Simulation summary

Crystal  System  Functional  Remark  Free-surface segregation energy from a substitutional site in bulk RhAl (negative if bound) (solute on the RhAl fracture surface) [eV]
Ni substituting for Al at the coincidence interface of RhAl(110) with O-terminated α-quartz SiO2(0001)  one solute atom per 1.25 nm², matched at 10:6 surface cells, rotated by 0°, SiO2 strained by 0.9% and -1.1%  r2SCAN  not checked against measurements; an idealized interface, with no sites tried inside the SiO2; the partner has distorted; the conductor would break within itself first; the fracture surfaces are metastable; the bare oxygen-rich face may have a lower form  -0.58